Calculated properties

[PBEsol] O₅PdRaSr₂ [Immm], -0.8% [010] uniaxial strain: calculated energy gap = 0.00 eV
[HSE06] ordered Sn₀.₅Ge₀.₅S₀.₂₅Se₀.₇₅ [I4/mmm], P = 2 GPa: calculated energy gap = 0.00 eV